First-principles data

1. Co5IrMo2 (Amm2, no. 38), strained +2.25% in shear between [010] and [100]: MS-PBEl magnetic moment per atom 0.44 μB per atom
2. CaN4Sr (C2, no. 5), under 2 GPa pressure: r2SCAN+rVV10 density of states within about 0.2 eV of the Fermi energy 0.419 states/eV per atom
3. Co2Cu3 (R-3m, no. 166): EAM (force field) volume per atom 11.6 A^3/atom
4. Cd2InNaSe4 (I-42m, no. 121): MS0 heat of formation -0.75 eV per atom
5. Co4Pt2TaTi (Pmm2, no. 25): DFT (PBEsol) shear modulus (VRH average) 130.1 GPa, Young's modulus (Voigt–Reuss–Hill average) 332.2 GPa, isotropic Poisson ratio (VRH) 0.276, isotropic aggregate VP 5.492 km s⁻¹, transverse acoustic velocity vT in polycrystalline form 3.053 km s⁻¹, Debye temperature from elastic constants 433.8 K
6. GaO3Sc (R-3c, no. 167): DFT (r2SCAN) volume per atom 10.3 A^3/atom
7. Co3Ni (Pmmn, no. 59): DFT (r2SCAN) (remark: doubtful: it includes the strain energy of another functional's geometry) heat of formation -0.03 eV per atom
8. AsBeK4P (R3m, no. 160): hybrid DFT (HSE06) calculated density 1.922 g/cm3, average nearest-neighbor distance 2.771 angstrom, length of lattice vector a 5.638 angstrom, c 25.54 angstrom, average first-shell bond length around the K site 3.814 angstrom
9. CsIrF6 (R-3m), +1.5% uniaxial strain along [0001]: DFT (PBEsol) spin polarization P close to the Fermi level -100 %, largest single-site spin moment (m_max) 1.235 μB, strain energy -0.048 meV atom⁻¹, uniaxial tensile stress (negative in compression) 0.372 GPa
10. Mo3Se4Te2 (P3m1): r2SCANh theoretical E_gap 1.07 eV
11. Ba2Bi2Mg (Cmc21, no. 36), -2.4% axial strain in the [010] direction: BLYP theoretical E_gap 0.62 eV
12. Co2Ni2RuSi10 (R3m, no. 160), under 3 GPa pressure: DFT (r2SCAN) volume per atom 12.9 A^3/atom